DFT results

K₃H₂Cl [P3̄m1, trigonal] | SevenNet-0 (machine-learned potential) | cell volume per atom 26.6 Å^3/atom
Ba3InS4Cl [I4/mcm], neutral Ba vacancy (10-fold site), 36-atom cell | GGA-PBEsol (remark: doubtful: the moment doesn't fit the electron count, so bands are partly filled on this k-mesh) | net spin magnetisation per cell 0.749 Bohr magnetons | maximum local spin moment 0.041 Bohr magnetons